Computed values

| formula | system | functional | remark | FS segregation energy with the solute in its most stable site on either fracture surface, interstitial site in bulk Ag as zero (negative = bound) [eV] |
|---|---|---|---|---|
| H at the Σ11 (113)[1-10] symmetric tilt grain boundary in fcc Ag | one solute atom per 0.70 nm² | r²SCAN | not checked against measurements | -0.57 |